First-principles data

PBEsol gives the (100) face of Y$_{2}$Ni$_{2}$Al (Immm, No. 71) (thickness t = 4.1 Å) a surface energy of 1.47 J/m². LDA gives the (010) face of TiNbB$_{2}$ (Amm2, No. 38) (thickness t = 9.9 Å) (remark: doubtful: it includes the strain energy of another functional's geometry) a surface energy of 4.02 J/m². r2SCAN+D3(BJ)-ATM+SOC predicts that the (001) face of ordered PtGe$_{0.5}$Si$_{0.5}$ (P2$_{1}$, No. 4) (thickness t = 5.4 Å) (remark: doubtful: it includes the strain energy of another functional's geometry) has a surface energy of 0.91 J/m². PBE+U gives the (11$\bar{2}$0) face of Be$_{3}$ZnS$_{2}$Se$_{2}$ (R3m, No. 160) (thickness t = 9.0 Å) (remark: doubtful: it includes the strain energy of another functional's geometry) a surface energy of 0.28 J/m². MEAM (force field) predicts that the (110) surface of CoFe3 (P4/mmm) (4.0 Å film) has a surface energy of 2.23 J/m². MACE-MPA-0 (machine-learned potential) gives the (010) face of antimony(III) phosphate (P2$_{1}$/m, No. 11) (thickness t = 18.2 Å) (remark: doubtful) a surface energy of 0.13 J/m². LDA gives the (001) face of lead hafnium oxide (Pnma, No. 62) (thickness t = 5.8 Å) (remark: doubtful: it includes the strain energy of another functional's geometry) a surface energy of 1.09 J/m². PBEsol+D3 gives the (110) surface of rock-salt MgSe (Fm-3m) (5.8 Å film) a surface energy of 1.19 J/m². PBE predicts that the (010) face of InGa$_{2}$As$_{3}$ (Imm2, No. 44) (thickness t = 12.5 Å) has a surface energy of 0.53 J/m². PET-OMAD-S+D3(BJ) (machine-learned potential) gives the trigonal Mg3SSeTe (11-20) surface (P3m1) (8.6 Å film) a surface energy of 0.60 J/m². r2SCAN gives the (10$\bar{1}$0) face of wurtzite boron monophosphide (P6$_{3}$mc, No. 186) (thickness t = 8.3 Å) (remark: doubtful: it includes the strain energy of another functional's geometry) a surface energy of 1.59 J/m². PBE+D3 gives the (111) surface of antifluorite K2Se (Fm-3m) (12.9 Å film) (remark: doubtful: it includes the strain energy of another functional's geometry) a surface energy of 0.24 J/m². r2SCAN gives the (0001) face of trigonal tellurium (P3$_{1}$21, No. 152) (thickness t = 5.9 Å) a surface energy of 0.29 J/m². r2SCAN+rVV10 predicts that the (11-20) surface of In2GaAl2As5 (R3m) (6.2 Å film) (remark: doubtful: it includes the strain energy of another functional's geometry) has a surface energy of 0.82 J/m². MACE-MPA-0+D3(BJ) (machine-learned potential) predicts that the (100) surface of GaAl4P5 (Imm2) (5.8 Å film) has a surface energy of 1.08 J/m². PBEsol gives the (010) surface of Nb2Se3 (P21/m) (5.2 Å film) (remark: doubtful: it includes the strain energy of another functional's geometry) a surface energy of 0.89 J/m². PBEsol predicts that the (001) face of NiCu$_{2}$ (Immm, No. 71) (thickness t = 11.2 Å) has a surface energy of 2.00 J/m². LDA predicts that the (010) face of orthorhombic iron tetraboride (thickness t = 5.3 Å) (remark: doubtful: it includes the strain energy of another functional's geometry) has a surface energy of 4.51 J/m². PBE gives the (100) face of LiAg$_{3}$Cl$_{4}$ (C2/m, No. 12) (thickness t = 19.1 Å) a surface energy of 0.22 J/m². PET-OMAD-S (machine-learned potential) predicts that the (100) face of AgCu$_{2}$Sn (Pmn2$_{1}$, No. 31) (thickness t = 6.7 Å) has a surface energy of 0.91 J/m². PBE gives the (11$\bar{2}$0) face of PdPtTe$_{2}$ (P$\bar{3}$m1, No. 164) (thickness t = 4.2 Å) (remark: doubtful: it includes the strain energy of another functional's geometry) a surface energy of 0.48 J/m². PBE gives the (001) face of MnP-type nickel monogermanide (thickness t = 11.7 Å) a surface energy of 1.39 J/m². PBEsol predicts that the (001) face of rock-salt scandium monobismuthide (thickness t = 14.9 Å) has a surface energy of 0.58 J/m². PBEsol predicts that the (111) face of L12 PdPt$_{3}$ (thickness t = 4.6 Å) (remark: doubtful: it includes the strain energy of another functional's geometry) has a surface energy of 2.03 J/m². SevenNet-0 (machine-learned potential) predicts that the (001) face of bismuth disulfide (C2/m, No. 12) (thickness t = 22.0 Å) has a surface energy of 0.08 J/m². SevenNet-l3i5 (machine-learned potential) predicts that the (11$\bar{2}$0) face of ordered In$_{0.4}$Ga$_{0.4}$Al$_{0.2}$P (R3m, No. 160) (thickness t = 7.9 Å) has a surface energy of 0.62 J/m². r2SCAN gives the (001) surface of Pb3Se2Te (Immm) (19.8 Å film) a surface energy of 0.41 J/m². PET-OMat-S (machine-learned potential) predicts that the (11$\bar{2}$0) face of WMoC (R3m, No. 160) (thickness t = 7.5 Å) has a surface energy of 3.01 J/m². LDA gives the (001) face of Ta$_{2}$TiC$_{3}$ (Immm, No. 71) (thickness t = 4.7 Å) (remark: doubtful: it includes the strain energy of another functional's geometry) a surface energy of 4.41 J/m². PBEsol predicts that the (110) face of rock-salt titanium mononitride (thickness t = 6.0 Å) has a surface energy of 3.21 J/m². PBE gives the (11$\bar{2}$0) face of SnGe$_{2}$Se$_{2}$Te (P3m1, No. 156) (thickness t = 4.2 Å) a surface energy of 0.16 J/m². PBEsol gives the (11$\bar{2}$0) face of Sc$_{2}$V (P$\bar{6}$m2, No. 187) (thickness t = 11.7 Å) a surface energy of 1.58 J/m².